According to rev-vdW-DF2, Ru(CH2CHCHCH2)(PhEt) adsorbed on Ru(10-15) precovered with 5.9 O per nm² (1.69 nm² cell, PhEt: ethylbenzene) (remark: this method missed its lab check on clean surfaces; the layer rearranges into a higher form than its reference, and a lower one may exist; the search may have missed a lower arrangement of the layer) has an adsorption energy (negative if bound) of -2.95 eV and a change in adsorption energy from the clean surface (positive if weaker) of 1.57 eV. According to LAK on r2SCAN geometries, a Ga atom (bonded to 5 O at 1.88 to 2.02 Å) (the higher in coupling of 2 such) in amorphous In-Ga oxide (In:Ga = 1:5) (defect-free, quenched sample 8) (remark: such values missed their lab check; a learned potential made the glass) has a quadrupole coupling C_Q of ⁷¹Ga of 16.4 MHz. According to a mean-field microkinetic model on RPBE//rev-vdW-DF2 (worse than guessing on published processes), thermal ALD of CuAl on Al/Cu-terminated η2-CuAl(001) (axes b < c < a) from Cu(hfac)(cod), then AlCl3, then H2 (doses: 10 Pa for 2 s then 100 Pa for 10 s then 100 Pa for 10 s, with 5 s purges, cod: 1,5-cyclooctadiene, hfac: hexafluoroacetylacetonate) (remark: this model missed its lab check; the precursor already loosens a ligand as it lands; the model has no sink for the precursor's carbon, so any that stays limits growth; saturation is unsure, as dense layers rebuild the surface; no growth of CuAl, with solid Al2O3 favoured; that may be false, as this functional puts deposition too far uphill) has a net Al growth per cycle (100 °C) of 0.00 atoms/nm² and a net Cu growth per cycle (100 °C) of 0.00 atoms/nm². According to HSE, the Ga-Ga pair (Ga$_{Si}$–Ga$_{Si}$) in quartz (silicon(IV) oxide) [P3$_{2}$21] (charge -1, spin 1/2, about C1 symmetry, nucleus: Si with 4 O at 1.59 to 1.62 Å, 3.99 Å from the atom with the most spin) (remark: the isotropic part lacks core polarization) has a principal ²⁹Si hyperfine value (smallest in size) of 0.02 MHz, a principal ²⁹Si hyperfine value (middle in size) of 0.67 MHz and a principal ²⁹Si hyperfine value (largest in size) of 0.91 MHz.